Calculated properties

Crystal; Symmetry; Functional; Formation energy from the elements [eV per atom]
ClCrO4S; #129; r2SCAN; -1.64